Calculated properties

Task: estimate the MACE-MPA-0 (machine-learned potential) result for Au$_{6}$In$_{5}$ (space group C2/m, monoclinic).
Answer: lowest ω$_{opt}$(Γ) (< 0 if imaginary) -38.46 cm^-1

Q: What does PET-OMat-S (machine-learned potential) give for Ta12SnRh3 (space group Fm-3)?
A: The lowest ω$_{opt}$(Γ) (< 0 if imaginary) is 77.93 cm^-1.

Q: What does PET-OMat-S (machine-learned potential) give for AgCo$_{2}$Sn$_{4}$ (space group R$\bar{3}$m, rhombohedral)?
A: The lowest ω$_{opt}$(Γ) (< 0 if imaginary) is 65.27 cm^-1.

Q: What does DFT-PBEsol give for potassium hexafluoropalladate(IV) (space group Fm$\bar{3}$m, cubic)?
A: The lowest ω$_{opt}$(Γ) (< 0 if imaginary) is 17.08 cm^-1, the direction-averaged optical dielectric constant is 2.368, the long-wavelength index of refraction (isotropic average) is 1.539 and the extraordinary minus ordinary refractive index is 0.000.

Q: What does DFT-PBEsol give for GdCoAl$_{5}$ (space group P4/mmm, tetragonal)?
A: The lowest ω$_{opt}$(Γ) (< 0 if imaginary) is 151.6 cm^-1.

Q: What does DFT-PBEsol give for La$_{2}$PdNiBi$_{2}$ (space group P$\bar{6}$m2, hexagonal)?
A: The lowest ω$_{opt}$(Γ) (< 0 if imaginary) is -67.58 cm^-1.

Task: estimate the PET-OMat-S (machine-learned potential) result for IrCu$_{3}$Al$_{6}$ (space group P3m1, trigonal).
Answer: lowest ω$_{opt}$(Γ) (< 0 if imaginary) 75.91 cm^-1

Q: What does DFT-PBEsol give for SrMg$_{2}$Ag$_{2}$ (space group I4/mmm, tetragonal)?
A: The lowest ω$_{opt}$(Γ) (< 0 if imaginary) is 82.86 cm^-1.

Q: What does rVV10 give for C$_{6}$H$_{3}$F$_{3}$ (space group C2/c, monoclinic) (at 1.5 gigapascals)?
A: The lowest ω$_{opt}$(Γ) (< 0 if imaginary) is 42.06 cm^-1.

Task: estimate the MACE-MPA-0 (machine-learned potential) result for BaGaBO$_{4}$ (space group Pnma, orthorhombic).
Answer: lowest ω$_{opt}$(Γ) (< 0 if imaginary) -117.6 cm^-1

Q: What does SevenNet-l3i5 (machine-learned potential) give for Hg2Zn3Se4Te (space group R3m)?
A: The lowest ω$_{opt}$(Γ) (< 0 if imaginary) is 20.03 cm^-1.

Q: What does PET-OMat-S (machine-learned potential) give for Ti$_{3}$Au$_{5}$ (space group P4/mmm, tetragonal)?
A: The lowest ω$_{opt}$(Γ) (< 0 if imaginary) is 41.40 cm^-1.

Q: What does PET-OMat-S (machine-learned potential) give for BaAg$_{2}$PbSi (space group I4mm, tetragonal)?
A: The lowest ω$_{opt}$(Γ) (< 0 if imaginary) is 18.25 cm^-1.

Task: estimate the hybrid DFT (HSE06) result for TiNiCu$_{2}$ (space group F$\bar{4}$3m, cubic).
Answer: lowest ω$_{opt}$(Γ) (< 0 if imaginary) 134.8 cm^-1

Task: estimate the rVV10 result for C$_{3}$H$_{5}$N$_{3}$O$_{4}$ (space group Cc, monoclinic) (at 6 gigapascals).
Answer: lowest ω$_{opt}$(Γ) (< 0 if imaginary) 76.14 cm^-1

Task: estimate the MACE-MPA-0 (machine-learned potential) result for Ce$_{2}$CoGe (space group P2$_{1}$/m, monoclinic).
Answer: lowest ω$_{opt}$(Γ) (< 0 if imaginary) 48.50 cm^-1